Computed values

We ran HSE06 ΔSCF on r2SCAN geometries on a defect pair of Sc replacing Hf and S replacing O in baddeleyite-type hafnium(IV) oxide (charge +1, on the O site with 3 Hf at 2.04 to 2.14 Å, atom: S with 1 O at 1.70 Å, 1 Sc at 2.46 Å and 5 Hf at 2.50 to 3.34 Å, part of the defect) (remark: such values missed their lab check, which had only other elements) and found that its core-level S 2p binding-energy shift (relative to S on O's site at charge 0) is 2.87 eV.
When a defect pair of a Mo vacancy and P replacing S in molybdenite (moly disulfide) in P6<sub>3</sub>/mmc (2H polytype, at the measured lattice, charge -3, atom: S with 1 P at 2.08 Å and 2 Mo at 2.42 Å, 1.9 Å from the defect) is calculated with HSE06 ΔSCF on r2SCAN geometries (remark: such values missed their lab check, which had only other elements; an unsure alignment), the core-level S 2p binding-energy shift (relative to the perfect crystal) is -0.81 eV.
We ran PBEsol ΔSCF on r2SCAN geometries on Cl on S's site in zinc-blende ZnS in F-43m (charge +1, atom: S with 4 Zn at 2.29 to 2.36 Å, 3.8 Å from the defect) (remark: such values missed their lab check, which had only other elements) and found that its core-level S 2p binding-energy shift (relative to the perfect crystal) is 0.43 eV.
When a defect pair of the F interstitial and S replacing C in 4H-carborundum in P6<sub>3</sub>mc (4H polytype, charge +1, on the C site with 4 Si at 1.88 to 1.90 Å, atom: S with 4 Si at 2.10 to 2.25 Å and 1 F at 2.23 Å, part of the defect) is calculated with PBEsol ΔSCF on r2SCAN geometries (remark: such values missed their lab check, which had only other elements), the core-level S 2p binding-energy shift (relative to S on C's site at charge +2) is -0.59 eV.
When S on N's site next to S on N's site in wurtzite AlN in P63mc (charge 0, atom: S with 4 Al at 2.14 to 2.25 Å, part of the defect) is calculated with PBEsol ΔSCF on r2SCAN geometries (remark: such values missed their lab check, which had only other elements), the core-level S 2p binding-energy shift (relative to S on N's site at charge +1) is -1.26 eV.
We ran HSE06 ΔSCF on r2SCAN geometries on a defect pair of S replacing N and F replacing N in wurtzite gallium mononitride (charge +1, atom: S with 4 Ga at 2.26 to 2.38 Å, part of the defect) (remark: such values missed their lab check, which had only other elements) and found that its core-level S 2p binding-energy shift (relative to S on N's site at charge +1) is -0.18 eV.
We ran HSE06 ΔSCF on r2SCAN geometries on a defect pair of a Ga vacancy and S replacing As in CuAu-I ordered InGaAs<sub>2</sub> (In and Ga in alternate (001) planes (the real alloy is mostly random), charge -2, atom: S with 1 Ga at 2.35 Å and 2 In at 2.56 Å, part of the defect) (remark: such values missed their lab check, which had only other elements; one k-point can split like atoms by about 0.3 eV) and found that its core-level S 2p binding-energy shift (relative to S on As's site at charge +1) is -1.19 eV.
We ran HSE06 ΔSCF on r2SCAN geometries on a defect pair of a substitutional S impurity and a substitutional S impurity in diamond (carbon) (charge +2, atom: S with 3 C at 1.67 to 1.68 Å and 1 S at 2.22 Å, part of the defect) (remark: such values missed their lab check, which had only other elements; one k-point can split like atoms by about 0.3 eV) and found that its core-level S 2p binding-energy shift (relative to S on C's site at charge +2) is -2.56 eV.